Within r2SCAN+U+rVV10, TlScVCl6 (P-31c) is found to have a ΔE$_{f}$ of -1.87 eV/atom.